| Formula | Space group | Functional | Result | experimental value |
|---|---|---|---|---|
| Bi₂PdHfO₆ | P2₁/c | r2SCAN | volume per atom 14.5 Å^3/atom | - |
| MgB₁₂H₉ | P-3m1 | the RPA on the volume (on r2SCAN's orbitals) | V_0 (RPA) 10.50 Å^3/atom | - |
| silver selenite (Ag₂SeO₃) | P2₁/c | a fit to the RPA's screening (on r2SCAN's bands) | screening parameter μ 1.41 Å⁻¹ | - |
| Ca₃NbO₅ | P2₁/c | HSE06 | net spin moment 0.00 μB/atom | - |
| Ca₂CuGe₂As | P3m1 | r2SCAN | energy release (−ΔE) on reactive uptake of N₂ 1.55 eV per molecule; gravimetric N₂ uptake in the first step 7.7 % | - |
| Zn₂In₂Se₅ | P2₁ | r2SCAN+rVV10 | ΔE_f -0.74 eV/atom | - |
| Sr4Mg3Zn5P8 | P3m1 | LAK | ΔE_f -0.95 eV/atom | - |
| Ru₇B₃ | P6₃mc | isotropic Eliashberg theory in r2SCAN | isotropic Eliashberg T_c (r2SCAN) 11.9 K | superconducting temperature 2.58 K |